DFT results

Compound & Case & Method & a_iso(¹¹B) [MHz] & b(¹¹B) (A∥ = a + 2b) [MHz] & Nuclear quadrupole coupling constant of ¹¹B [MHz] & ∫(ρ↑ − ρ↓) dV over the atom's Voronoi cell [electrons] \\
\hline
h-BN & B-site vacancy (VB), at the measured lattice, charge -1, spin 1, about D3h symmetry, nucleus: B with 3 N at 1.44 to 1.45 Å, 3.77 Å from the atom with the most spin, mean of 6 alike & DD-PBE0 on HSE06 geometries & 2.39 & 0.45 & 3.72 & 0.003 \\